Simulation summary

Cd4Mg3ZnTe8 (space group I-4m2), at 0.5 GPa by PBEsol → unit cell dimension a 9.063 angstrom, lattice constant c 12.73 angstrom, density 5.111 g cm⁻³, mean NN distance 2.733 angstrom, shortest center-to-vertex distance in the Zn coordination polyhedron 2.657 angstrom, distance from Zn to its farthest first-shell neighbor 2.657 angstrom
Ga3AlAs4 (space group Amm2), +4.5% shear strain between [100] and [010] by HSE06 → calculated E$_{g}$ 1.22 eV; vs measured: Ga0.75Al0.25As (alloy, F-43m): band gap = 1.81 eV (film, 300 K, direct, reflectivity)
VNbTi$_{2}$N$_{4}$ (space group C2/m, No. 12), +3.6% biaxial strain in the (001) plane by PET-MAD-S 1.6 (machine-learned potential) → atomic volume 10.1 Å³/atom
ordered Ta$_{0.4}$Nb$_{0.6}$P (space group R$\bar{3}$m, No. 166) by PET-OMAD-S (machine-learned potential) → c$_{44}$ 110.5 GPa, polycrystalline Poisson's ratio ν (Hill average) 0.329, longitudinal sound velocity v$_{l}$ (polycrystalline) 5.657 km s⁻¹, v$_{t}$ (polycrystal) 2.857 km s⁻¹, Debye temperature from elastic wave velocities 378.6 K